Q: What does PBEsol give for the (11-20) surface of 2H-CuScO2 (P63/mmc) (4.8 Å film)?
A: The specific surface energy is 1.20 J m⁻².

Q: What does PBE give for the (110) surface plane of B1 SrTe (7.1 Å thick)?
A: The specific surface energy is 0.61 J m⁻².

Q: What does PBE give for the (100) surface of Sn2SSe (Pmn21) (6.2 Å film)?
A: The specific surface energy is 0.36 J m⁻².

Task: estimate the PBE result for the (001) surface of Rh (Fm-3m) (20.9 Å film) (remark: doubtful: it includes the strain energy of another functional's geometry).
Answer: specific surface energy 2.32 J m⁻²

Task: estimate the LAK result for the (010) surface plane of CuAgS (Cmcm) (6.8 Å thick) (remark: doubtful: it includes the strain energy of another functional's geometry).
Answer: specific surface energy 0.35 J m⁻²

Q: What does MACE-MPA-0 (machine-learned potential) give for the (010) surface plane of Sn8AuPd (C222) (11.5 Å thick)?
A: The specific surface energy is 0.35 J m⁻².

Q: What does SCAN give for the (11-20) surface plane of Al3PAs2 (P3m1) (8.0 Å thick) (remark: doubtful: it includes the strain energy of another functional's geometry)?
A: The specific surface energy is 0.91 J m⁻².

Q: What does r2SCAN give for the (0001) surface plane of ilmenite TiNiO3 (9.2 Å thick)?
A: The specific surface energy is 1.20 J m⁻².

Q: What does PBE give for the (111) surface of L12 TiZn3 (Pm-3m) (4.5 Å film) (remark: doubtful: it includes the strain energy of another functional's geometry)?
A: The specific surface energy is 1.28 J m⁻².

Task: estimate the PBE result for the (110) surface plane of NiLuP (F-43m) (6.1 Å thick).
Answer: specific surface energy 1.50 J m⁻²

Task: estimate the PET-MAD-S 1.6 (machine-learned potential) result for the (11-20) surface plane of AlB2-type ZrB2 (P6/mmm) (4.7 Å thick).
Answer: specific surface energy 3.35 J m⁻²

Q: What does PET-OMAD-S (machine-learned potential) give for the (100) surface plane of AlY2Si2 (Immm) (8.2 Å thick)?
A: The specific surface energy is 1.41 J m⁻².

Task: estimate the PBE result for the (100) surface plane of Ru2HfSrGe2 (Pmn21) (8.8 Å thick).
Answer: specific surface energy 1.12 J m⁻²

Task: estimate the PBEsol result for the (100) surface plane of SnSiO4 (P-421m) (8.9 Å thick).
Answer: specific surface energy 1.07 J m⁻²

Q: What does EAM (force field) give for the (11-20) surface plane of CuAl (R-3m) (5.5 Å thick)?
A: The specific surface energy is 1.43 J m⁻².

Task: estimate the PBEsol result for the (110) surface plane of rock-salt YN (5.1 Å thick).
Answer: specific surface energy 2.69 J m⁻²

Task: estimate the PBEsol result for the (11-20) surface of Hf3ZrN4 (R-3m) (8.0 Å film).
Answer: specific surface energy 3.03 J m⁻²

Q: What does LDA give for the (001) surface plane of NaCl-type AgCl (5.4 Å thick) (remark: doubtful: it includes the strain energy of another functional's geometry)?
A: The specific surface energy is 0.32 J m⁻².

Task: estimate the revPBE+SOC result for the (11-20) surface plane of nickeline (NiAs) (9.1 Å thick) (remark: doubtful: it includes the strain energy of another functional's geometry).
Answer: specific surface energy 0.74 J m⁻²

Task: estimate the PBEsol result for the (001) surface plane of Ti3CN2 (Immm) (4.5 Å thick).
Answer: specific surface energy 3.12 J m⁻²

Task: estimate the PBEsol result for the (100) surface of Si5C (Imm2) (5.3 Å film).
Answer: specific surface energy 1.52 J m⁻²

Q: What does PBEsol give for the (0001) surface plane of Mo4Ta (R-3m) (4.6 Å thick)?
A: The specific surface energy is 3.16 J m⁻².

Q: What does PBE give for the (0001) surface plane of hcp Ir (11.1 Å thick)?
A: The specific surface energy is 2.12 J m⁻².

Q: What does r²SCAN+D4 give for the (11-20) surface plane of ZnHgO2 (P3m1) (3.4 Å thick) (remark: doubtful)?
A: The specific surface energy is 0.47 J m⁻².

Q: What does PBEsol give for the (10-10) surface plane of TiTa2C3 (P-3m1) (5.4 Å thick)?
A: The specific surface energy is 4.19 J m⁻².

Task: estimate the PBE result for the (11-20) surface plane of Sn3SeTe2 (P-3m1) (4.5 Å thick).
Answer: specific surface energy 0.15 J m⁻²

Q: What does LDA (VWN) give for the (100) surface of ε-HfH2 (I4/mmm) (8.7 Å film) (remark: doubtful: it includes the strain energy of another functional's geometry)?
A: The specific surface energy is 2.26 J m⁻².

Q: What does LDA give for the (100) surface plane of TiZrSi2 (Pmn21) (9.2 Å thick)?
A: The specific surface energy is 2.26 J m⁻².

Task: estimate the PBE+D3 result for the (110) surface of rock-salt CsF (Fm-3m) (8.5 Å film).
Answer: specific surface energy 0.44 J m⁻²

Q: What does r2SCAN give for the (010) surface plane of NbTa5C3N3 (Amm2) (4.5 Å thick)?
A: The specific surface energy is 3.53 J m⁻².

Q: What does MACE-MPA-0+D3(BJ) (machine-learned potential) give for the (001) surface plane of MoW2Si6 (C222) (6.6 Å thick)?
A: The specific surface energy is 2.55 J m⁻².

Task: estimate the r²SCAN+rVV10 result for the (10-10) surface of wurtzite InN (P63mc) (12.3 Å film) (remark: doubtful: it includes the strain energy of another functional's geometry).
Answer: specific surface energy 1.64 J m⁻²